Ti3Co4Pt (#166) by EAM (force field) → lowest optical phonon frequency at Γ (imaginary shown as negative) 81.59 cm^-1
NaNbS2 (#187) by PBEsol+SOC → computed VBM–CBM gap 0.45 eV
Ti2CN (#156) by WC → electronic density of states near the Fermi level (within about 0.4 eV) 0.366 states/eV per atom
Hf5Ge3 (P63/mcm), -0.5% biaxial strain in the (0001) plane by PBEsol → cell volume per atom 18.4 A^3/atom
LiCuIn2Se4 (#121) by PBEsol → cell volume per atom 24.8 A^3/atom
BeSe (P63/mmc), at 6 GPa by evGW0@r2SCAN → computed VBM–CBM gap 1.05 eV; vs experiment: BeSe (F-43m) at ambient pressure: band gap 4.2 eV
BaNb5O8 (#83), +1.5% biaxial strain in the (001) plane, other dimensions held by PBEsol → electronic density of states near the Fermi level (within about 0.4 eV) 0.201 states/eV per atom, E(ε) − E(0) 7.437 meV atom⁻¹, mean in-plane normal stress in the tension-positive convention 5.956 GPa
Ta8Ni3Pt (#89) by PBEsol → cell volume per atom 15.7 A^3/atom
Mg2LaTaO6 (#148), +1% uniaxial strain along [11-20] by N12 → cell volume per atom 12.6 A^3/atom
HfTi2S6 (#162) by MN15-L → computed VBM–CBM gap 0.75 eV
W2Ru4IrPt (#1) by PBEsol → electronic density of states near the Fermi level (within about 0.4 eV) 0.552 states/eV per atom, energy relative to the Amm2 ordering -2.251 meV atom⁻¹
Ni2CdZn2Se5 (#119) by TASK → electronic density of states near the Fermi level (within about 0.2 eV) 0.527 states/eV per atom